{"formula": "zinc lead telluride ZnPbTe₂", "sg": "P4̄m2", "xc": "BLYP", "remark": "doubtful: the cell and its end members may not have kept one structure", "energy of mixing from ZnTe and PbTe in the F-43m structure [meV/atom]": 67.97}